First-principles data

Calculations on V3MoSi2Ge2 [Pmm2] (on the lattice of Ti3MoSi2Ge2) with HSE06 yield a DOS within ~0.2 eV of EF of 0.507 states/eV per atom.

Calculations on Hf4N [Cmmm] with WC yield a DOS within ~0.2 eV of EF of 0.497 states/eV per atom.

With GGA-PBEsol, we obtain for BaHfSb2 [R-3m] a DOS within ~0.2 eV of EF of 0.234 states/eV per atom, an avg. Fermi velocity vF of 6.126 10⁵ m/s, an arithmetic mean of the Voigt and Reuss shear moduli of 27.37 GPa, a VRH-averaged elastic modulus E of 70.42 GPa, an elastic tensor component C11 of 86.19 GPa and an elastic tensor component C12 of 27.68 GPa.

Calculations on Pd2NiGe4 [R-3m] with HSE12s+SOC yield a DOS within ~0.2 eV of EF of 0.293 states/eV per atom.

Calculations on PtAuAl2 [Fm-3m] (in the PtPdAl2 lattice) with TM yield a DOS within ~0.2 eV of EF of 0.219 states/eV per atom and an avg. Fermi velocity vF of 11.98 10⁵ m/s.

Calculations on YAl2Ge2 [P-3m1] with PBEsol+SOC yield a DOS within ~0.2 eV of EF of 0.319 states/eV per atom.

With r²SCAN+SOC, we obtain for Mg2Cu2Al [Immm] (in the Mg2Pd2Al lattice) a DOS within ~0.2 eV of EF of 0.280 states/eV per atom.

Calculations on MgHfCu4 [F-43m] with HSE06 yield a DOS within ~0.2 eV of EF of 0.271 states/eV per atom, an arithmetic mean of the Voigt and Reuss shear moduli of 58.34 GPa, a VRH-averaged elastic modulus E of 149.9 GPa, an elastic tensor component C11 of 180.1 GPa, an elastic tensor component C12 of 84.17 GPa and an elastic tensor component C44 of 66.50 GPa.